DFT results

crystal & space group & system & functional & remark & result \\
\hline
ErS & Fm-3m & - & PBE & not the ground state & density of states within about 0.2 eV of the Fermi level 3.603 states/eV per atom; mean Fermi velocity 0.608 10⁵ m/s; spin polarisation near the Fermi level -94.26 %; largest spin moment on one atom 2.303 μB \\
Ba₂TiSnO₆ & #123 & -2.4% [001] uniaxial strain & r²SCAN & - & theoretical smallest direct gap 3.330 eV \\